DFT results

Task: estimate the rigid-ion Morse (force field) result for ordered Zr₀.₅Ti₀.₅O₂ (I-4m2) (under uniaxial strain of +1% in the [110] direction).
Answer: lowest optical phonon at the zone centre (negative if imaginary) 204.5 cm⁻¹

Task: estimate the MACE-MPA-0 (machine-learned potential) result for PbNi2O3 (Cmmm) (remark: doubtful: it relaxed to a cell whose proportions differ from the given one's by over 8%).
Answer: lowest optical phonon at the zone centre (negative if imaginary) -117.2 cm⁻¹

Task: estimate the rigid-ion Morse (force field) result for alpha-quartz silicon(IV) oxide.
Answer: lowest optical phonon at the zone centre (negative if imaginary) 166.2 cm⁻¹

Q: What does PBEsol give for dicopper selenide (R-3m) (in the unit cell of Cu₂S)?
A: The lowest optical phonon at the zone centre (negative if imaginary) is -61.43 cm⁻¹.

Task: estimate the MACE-MPA-0 (machine-learned potential) result for Sr₂HfTaO₆ (P4/mmm).
Answer: lowest optical phonon at the zone centre (negative if imaginary) -107.8 cm⁻¹

Q: What does PBEsol give for Be₃CdO₄ (Pm) (in the unit cell of Be₃ZnO₄)?
A: The lowest optical phonon at the zone centre (negative if imaginary) is 111.5 cm⁻¹, the mean electronic relative permittivity is 3.869 and the long-wavelength refractive index (mean over directions) is 1.967.

Q: What does PET-OMat-S (machine-learned potential) give for AuCoSn₈ (C222)?
A: The lowest optical phonon at the zone centre (negative if imaginary) is 39.87 cm⁻¹.

Q: What does PET-OMat-S (machine-learned potential) give for a sheet of CdS?
A: The lowest optical phonon at the zone centre (negative if imaginary) is 58.25 cm⁻¹.

Task: estimate the Stillinger-Weber (force field) result for a sheet of WSSe (+1% uniaxial strain in its plane, at right angles to a shortest lattice vector).
Answer: lowest optical phonon at the zone centre (negative if imaginary) 126.1 cm⁻¹

Q: What does PBE give for ordered PbS₀.₂₅Se₀.₇₅ (P4/mmm) (under uniaxial strain of -3% in the [001] direction)?
A: The lowest optical phonon at the zone centre (negative if imaginary) is -39.57 cm⁻¹.

Q: What does PBEsol give for Na₂Li₂OSe (R-3m)?
A: The lowest optical phonon at the zone centre (negative if imaginary) is -245.3 cm⁻¹.

Q: What does PET-MAD-S 1.6 (machine-learned potential) give for ZrTi₂MoN₄ (R3m)?
A: The lowest optical phonon at the zone centre (negative if imaginary) is 79.93 cm⁻¹.